Computed values

## amorphous In-Ga-Zn-O (In:Ga:Zn = 1:3:2), O vacancy (charge +1; the missing O was bonded to 2 In and 1 Ga; nearest metals In at 1.6 Å, In at 2.3 Å, Ga at 2.8 Å, Zn at 3.3 Å and Ga at 3.4 Å)
DFT (r2SCAN) results
remark: not checked against measurements; a learned potential made the glass; this form is never the stable one in HSE06
standard deviation σ of the entire In, Ga and H hyperfine pattern in ESR: 448.1 mT
square root of the second central moment of the full EPR spectrum due to In, Ga and H hyperfine interactions without the nucleus contributing most: 43.9 mT
spin-density participation ratio normalised to a cell of about 170 atoms: 0.035